[BEEF-vdW] MnAu4Ag (P4/mmm, no. 123), (101) surface, 9.4 Å film (remark: not the ground state): largest spin moment on one atom = 4.081 μB
[HSE06] Rb2NaRuF6 (Fm-3m), (110) surface, 6.0 Å film: largest spin moment on one atom = 0.707 μB
[HSE06] MnBiSe2Br (Pnma, no. 62), (010) surface, 8.0 Å film (remark: not the ground state): largest spin moment on one atom = 4.588 μB
[r2SCAN+D3(BJ)-ATM] In8Al15GeAs20Sb4 (P3m1, no. 156) (remark: doubtful: the moment doesn't fit the electron count, so bands are partly filled on this k-mesh): largest spin moment on one atom = 0.098 μB
[LDA] NiAgCu2 (R3m, no. 160) (remark: doubtful): largest spin moment on one atom = 0.000 μB
[MS-B86bl] PbFe2HfO6 (Pmn21, no. 31), (010) surface, 11.1 Å film (remark: not the ground state): largest spin moment on one atom = 4.105 μB
[PBEsol] scheelite-type UGeO4: largest spin moment on one atom = 1.948 μB
[WC] CuV2O6 (P-1, no. 2), (110) surface, 6.4 Å film: largest spin moment on one atom = 0.551 μB